Simulation summary

Within G0W0@ωB97X-D3(BJ)//ωB97X-D3(BJ), gaseous GeF2I2 (name: difluorodiiodogermane) (remark: not checked against measurements) is found to have an electron binding energy of occupied level 10, numbered downward from the highest with degenerate levels taken together of 22.1 eV, an electron binding energy of occupied level 11, numbered downward from the highest with degenerate levels taken together of 22.9 eV and an electron binding energy of occupied level 12, numbered downward from the highest with degenerate levels taken together of 36.6 eV.
gaseous SF5Br (name: bromopentafluorosulfur) was studied in G0W0@ωB97X-D3(BJ)//ωB97X-D3(BJ) (remark: not checked against measurements), where its electron binding energy of occupied level 10, numbered downward from the highest with degenerate levels taken together equals 21.1 eV, its electron binding energy of occupied level 11, numbered downward from the highest with degenerate levels taken together equals 21.8 eV, its electron binding energy of occupied level 12, numbered downward from the highest with degenerate levels taken together equals 25.2 eV, its electron binding energy of occupied level 13, numbered downward from the highest with degenerate levels taken together equals 26.9 eV, its electron binding energy of occupied level 14, numbered downward from the highest with degenerate levels taken together equals 38.1 eV and its electron binding energy of occupied level 15, numbered downward from the highest with degenerate levels taken together equals 39.3 eV.